Simulation summary

| Compound | Case | Functional | Remark | Outward kinetic energy left to the HfF4 once it has escaped (estimated after a recoil of 13.72 eV) [eV] | Outward kinetic energy left to the HfF4 once it has escaped (estimated after a recoil of 18.42 eV) [eV] | Outward kinetic energy left to the HfF4 once it has escaped (estimated after a recoil of 20.37 eV) [eV] | Outward kinetic energy left to the HfF3 once it has escaped (estimated after a recoil of 25.85 eV) [eV] | Outward kinetic energy left to the HfF3 once it has escaped (estimated after a recoil of 31.65 eV) [eV] |
|---|---|---|---|---|---|---|---|---|
| fluorinated m-HfO₂(1̄11) (18.3 F/nm²) | recoil ejection of HfF from the surface, kick 25° from the outward normal at a random open azimuth to the group HfF as a whole, which has 3 Hf-O and 4 Hf-F bonds to the surface and whose Hf lies 1.78 Å below the highest atom, 1.31 nm² cell at 0 K | r2SCAN molecular dynamics | not checked against measurements | 0.10 | 1.80 | 2.29 | 3.58 | 6.86 |